Computed values

* AlAsO4 (space group P3121, No. 152), oxygen self-interstitial: r2SCAN with HSE06 band edges ε(0/+) − Ev 1.62 eV, Ec − ε(0/+) 4.66 eV, ε(−/0) − Ev 3.50 eV, Ec − ε(−/0) 2.78 eV, ε(2−/−) − Ev 4.18 eV, Ec − ε(2−/−) 2.10 eV
* BaPdIn2 (space group Cmcm), (010) surface, ending in Ba over 2 In: r²SCAN direction-averaged surface stress (tensile positive) 0.3 N/m
* Mg2VN3 (space group Cmc21, No. 36), hydrogen interstitial: r2SCAN with HSE06 band edges 300 K emission peak width (FWHM) for capture of a VBM hole by the 0 charge state 0.50 eV
* CaMnSn(001) surface (space group P4/nmm, No. 129), Ca termination above Sn: r²SCAN displacement of surface calcium atoms away from the middle of the slab -0.11 angstrom
* r-BS, missing sulfur atom: r2SCAN+rVV10 with HSE06 band edges 0–0 transition energy for hole capture starting from charge state -1 1.72 eV, lattice reorganization energy λ (h⁺ capture, initial q = -1) 0.71 eV, mean phonon energy ħω for hole capture at q = -1 41 meV, lower limit of the Huang-Rhys parameter for hole capture at q = -1 17.6, crossing-point barrier for nonradiative multiphonon hole capture by the center in charge state -1 0.35 eV, PL peak position for radiative hole capture by the -1 charge state 1.00 eV
* Ca2In9Ga (space group P4/mmm), (001) surface, ending in half a plane of InGa over 2 In: r²SCAN work function Φ 4.2 eV
* Al2GeO4F2 (space group Pnma), (110) surface, ending in half a plane of O over Al, O, O, GeF2, AlO, AlO, GeF2, O, O, Al and 2 O, from the bulk band edges: r²SCAN conduction band minimum below the vacuum level 3.1 eV
* CsSCN(100) surface (space group Pnma, No. 62), S termination above C (out of CsC), N, Cs (out of CsC) and S, from the bulk band edges: HSE06 conduction band minimum below the vacuum level 2.2 eV
* Ca5(BO3)3F (space group Cm), O on F's site: r2SCAN with HSE06 band edges (remark: further charges may be stable) no-phonon line energy for electron trapping by the defect in charge state 0 4.25 eV, lattice relaxation energy for electron capture by the 0 charge state 1.42 eV, average phonon energy for electron capture in charge state 0 50 meV, lower-bound estimate of the Huang–Rhys parameter S for electron trapping in charge state 0 28.8, classical NMP barrier (e⁻ capture, initial charge state 0) 1.40 eV, PL band maximum ħω_max for radiative capture of a CBM electron in charge state 0 2.83 eV
* monoclinic HfO2 (space group P21/c), Si on Hf's site next to a vacancy of O: r²SCAN (remark: some electrons of Si_Hf–v_O(-4) may be the host's own) ε(4−/2−) − Ev 4.42 eV
* ZrSiO4 (space group I41/amd, No. 141), zirconium self-interstitial: r2SCAN with HSE06 band edges no. of unpaired e⁻ (charge -2) 0.00
* inverse Heusler Fe2CoGe, neutral missing iron atom, site 4a at 0 0 0, Fe-rich: r²SCAN E_form 0.1 eV
* Gd(SO4)(OH) (space group P21/c), (10-1) surface, ending in O (out of O4H2) over O (out of GdO), S, O, Gd (out of GdO), O, O3H2 (out of O4H2) and O, from the bulk band edges: r²SCAN ionization potential (IP) 8.1 eV
* α-WB (space group I41/amd, No. 141): r²SCAN dNN(B–B) 1.89 angstrom, dNN(W–B) 2.32 angstrom
* beta-Li3TaO4 (space group C2/c), O vacancy, site 8f at 0.2 0.12 0.37: r2SCAN with HSE06 band edges (remark: further charges may be stable) no. of unpaired e⁻ (charge +2) 0.00, no. of unpaired e⁻ (charge +1) 1, no. of unpaired e⁻ (charge 0) 0.00, no. of unpaired e⁻ (charge -1) 1, no. of unpaired e⁻ (charge -2) 0.00
* La2Ta3O8S2 (space group Pnnm), interstitial H: r2SCAN with HSE06 band edges no-phonon line energy for electron trapping by the defect in charge state +1 1.01 eV, lattice relaxation energy for electron capture by the +1 charge state 0.69 eV, average phonon energy for electron capture in charge state +1 32 meV, lower-bound estimate of the Huang–Rhys parameter S for electron trapping in charge state +1 21.2, classical NMP barrier (e⁻ capture, initial charge state +1) 0.04 eV